First-principles data

Compound & Case & Method & Remark & Segregation energy from the film's middle (negative if favorable) [eV per Mg] \\
\hline
freestanding (0001)-oriented α-Al$_2$O$_3$ (corundum structure, R-3c) film 7 cation layers thick & indexed on a 4.8 × 4.8 × 13.0 Å cell, 2×2 cell, bare, doped with 2 Mg for Al and 1 O vacancy per 78 Å² cell, dopants in the second cation layer & PBEsol on r²SCAN+rVV10 geometries & the same calculation in r2SCAN+rVV10 missed its lab check & -0.073 \\